Simulation summary

* the second transition state in the aqueous oxidation of the Si-Si bond of SiF3-SiH2PH2 (a cluster model of phosphorus-doped silicon) by peracetic acid, 3 further explicit waters, etchant at 1 mol/L, multistep oxidation; at this point: 2 Si-O bonds form, Si-Si breaks and O-O breaks: B3LYP-D4/C-PCM Si-Si bond distance (bond to the leaving group) 2.435 Å, imaginary frequency (absolute value) 468 cm^-1, incipient Si–O bond length 2.807 Å, angle between the incoming and leaving groups at the reaction center 106 deg
* hexagonal La2O3 (space group P-3m1), Ge on La's site next to Hf on La's site, charge +2: r2SCAN (remark: such values missed their lab check, which had only other elements) initial-state La 3d BE shift vs. the perfect crystal (avg. of 2 atoms, 3.2 Å from defect center) 0.50 eV